DFT results

When Heusler Ni2CuSb is calculated with DFT-r2SCAN, the E_form is -0.06 eV/atom.
When Cu2SiSe3 (Cc) is calculated with HSEsol, the E_form is -0.43 eV/atom.
We ran r2SCANh on Cd16ZnBe7O24 (#6) and found that its E_form is -1.69 eV/atom.
We ran r2SCAN+rVV10 on Zr2Ta3Ge4 (#14) and found that its E_form is -0.70 eV/atom.